We ran DFT-HSE06 on monoclinic La1 P4 Sc1 Y2 (P2/m) and found that its density of electronic states g(E) within roughly 0.4 eV on either side of the Fermi level is 0.062 states/eV per atom. When Ga substituting for Ti in ZrTiSe3Te (P3m1) (1 in 4) is calculated with HSE06+D3(BJ), the density of electronic states g(E) within roughly 0.4 eV on either side of the Fermi level is 0.140 states/eV per atom. We ran DFT (LDA) on Br_Te (3-fold site) in hexagonal Sb2Te (substitution level 1/12) and found that its density of electronic states g(E) within roughly 0.4 eV on either side of the Fermi level is 0.325 states/eV per atom. When triclinic Mo2 Ni1 W2 (P1) is calculated with DFT-PBEsol, the density of electronic states g(E) within roughly 0.4 eV on either side of the Fermi level is 1.026 states/eV per atom. We ran vdW-DF2 on hexagonal Al1 Fe3 Y2 (P6_3/mmc) and found that its density of electronic states g(E) within roughly 0.4 eV on either side of the Fermi level is 1.123 states/eV per atom, its spin polarization near the Fermi level is -31.27 % and its largest atomic spin magnetic moment is 1.704 μB. We ran HISS on tetragonal C4 Nb1 Zr4 (I4/m) and found that its density of electronic states g(E) within roughly 0.4 eV on either side of the Fermi level is 0.350 states/eV per atom. When rhombohedral Al3 Ni1 Ta2 (R-3m) is calculated with DFT-HSE06, the density of electronic states g(E) within roughly 0.4 eV on either side of the Fermi level is 0.392 states/eV per atom. We ran MS0 on Au substituting for Ni in Cr3Ni (Pm-3n) (1 in 8) and found that its density of electronic states g(E) within roughly 0.4 eV on either side of the Fermi level is 1.299 states/eV per atom.